formula  symmetry  system  functional  remark  result
CoSi2  Fm-3m  dissolved Mg, rich limits set by the pure elements or spontaneous vacancies, ignoring other compounds  PBEsol on r2SCAN geometries  not checked against measurements  equilibrium activation energy of diffusion as an interstitial, from its most stable site (Co-rich) 3.16 eV; equilibrium activation energy of diffusion as an interstitial, from its most stable site (Si-rich) 2.59 eV
AlN(0001), with NH2 on three in four of the top Al atoms and NH3 on the rest  -  bis(2,4-dimethylpentadienyl)ruthenium adsorbed, 1.00 nm² cell  rev-vdW-DF2//r2SCAN+rVV10  not checked against measurements; the polar slab has an unscreened field  molecular adsorption energy (negative if bound) -0.61 eV
antipolar Pbca HfO2 co-doped with 12.5% La on the cation sublattice and 6.25% F on the anion sublattice  -  relaxed lattice parameters and positions (zero stress), one Hf28La4O60F4 SQS, no configurational averaging  DFT (r2SCAN)  not checked against measurements  computed band gap (counting any defect levels) 4.72 eV
orthorhombic barium aluminum silicide BaAl2Si2  No. 62  r²SCAN geometry, b < a < c setting  DFT (r2SCAN)  its Fermi surface is small, so slight doping could change this greatly  ballistic conductance per area (across the (001) plane) 0.0231 ×10¹⁵ S/m²; ballistic conductance per area (across the (100) plane) 0.0350 ×10¹⁵ S/m²; ballistic conductance per area (across the (010) plane) 0.0562 ×10¹⁵ S/m²; ballistic conductance per area (across the (110) plane) 0.0536 ×10¹⁵ S/m²; ballistic conductance per area (across the (101) plane) 0.0311 ×10¹⁵ S/m²; ballistic conductance per area (across the (011) plane) 0.0532 ×10¹⁵ S/m²
rearranged, initially bare m-HfO2(001) slab with O replaced at an areal density of 5.7 nm⁻² by 2 F per O  -  removal of one surface atom as HfF4(g), periodic surface cell, 1.05 nm² in area  HSE06//r2SCAN+rVV10  not checked against measurements; an upper bound  removal energy (at the easiest site found, with any ligands taken from the surface) 3.66 eV
gaseous MoHCl3⁻  -  quartet, anion of: trichlorohydridomolybdenum  ωB97X-D3(BJ)  -  zero-point energy 0.247 eV; lowest harmonic wavenumber 26 cm-1; highest harmonic wavenumber 1928 cm-1
amorphous SiO2 surface bearing 4.1 OH groups per nm²  -  reaction O-H* + SiH3Cl → O-SiH3* + HCl, 1.45 nm² of surface per supercell  r2SCAN+rVV10  one patch of a glass that a learned potential made; the reference surface relaxed to a lower form; the slab has a lower form  H-Cl distance at the transition state (a bond that the reaction forms) 2.31 Å; Si-O distance at the transition state (a bond that the reaction forms) 1.98 Å; O-H distance at the transition state (a bond that the reaction breaks) 0.97 Å; Si-Cl distance at the transition state (a bond that the reaction breaks) 2.35 Å; lower bound on the transition state's imaginary frequency 109 cm-1; zero-point correction to the transition-state energy (relative to the separated reactants) 0.05 eV
gas-phase reaction InBr3(NHMe2) → InBr3 + HNMe2  -  -  a collision-limit estimate on PBE0-D3(BJ)  not checked against measurements  log10 of an upper bound on the high-pressure rate constant in s⁻¹ (200 °C) 3.7; log10 of an upper bound on the high-pressure rate constant in s⁻¹ (300 °C) 6.3; log10 of an upper bound on the high-pressure rate constant in s⁻¹ (400 °C) 8.1
tetragonal tungsten silicide WSi2  No. 139  diffusion of interstitial gold  optB86b-vdW on r2SCAN geometries  not checked against measurements; may not be converged with the cell's size  solution energy at the highest saddle (against bulk Au) 7.57 eV
amorphous In-Ga-Zn oxide (In:Ga:Zn = 1:1:2)  -  O atom (bonded to 2 In, 1 Ga and 1 Zn; 2.81 Å from the defect) at an O vacancy holding one H (charge -1; as H on metal; the missing O was bonded to 1 Ga and 2 Zn; nearest metals Zn at 1.6 Å, Zn at 1.9 Å, Ga at 2.0 Å, Zn at 2.9 Å and Ga at 3.3 Å)  HSE06 on r2SCAN geometries  such values missed their lab check; a learned potential made the glass; it may ionize in a larger cell; metals trap two of the electrons, and in HSE06 such forms are almost never as stable as charge +1  quadrupole coupling C_Q of ¹⁷O 4.15 MHz
the reaction Si3H8* → SiH3SiHSiH3* + H* on Si-terminated TaSi2(10-12)  -  -  r2SCAN+rVV10//rev-vdW-DF2  the same calculation in rev-vdW-DF2 missed its lab check; the barrier may be too low, as DFT didn't follow the whole path; it probably has a faster way to split  activation barrier from the adsorbed reactant 0.29 eV; energy of the transition state relative to the gas-phase reactant -0.94 eV
gaseous BCl2(NMe2)  -  name: dichloro(dimethylamino)borane  ωB97M-V without VV10//ωB97X-D3(BJ)  not checked against measurements  mean static electronic polarizability 11.4 Å³